Calculated properties

r2SCAN+rVV10 run on Si0.5Ge0.5(100)-(2×1):H (one H bonded to each dimer atom), gain peak (mostly the Ge-H stretch of GeH bonded to two Ge and Si) in the infrared difference spectrum (after less before, reacting groups only, field normal to the surface, 20 cm-1 line width) of the step Si-H* + Hf(NMe2)4 → Si-Hf(NMe2)3* + HNMe2, 1.2 nm² cell (remark: not checked against measurements; one random arrangement of the alloy; the product may have lower forms) finished: IR band strength gained per cell, quoted for a single line with the same peak height = 22 km/mol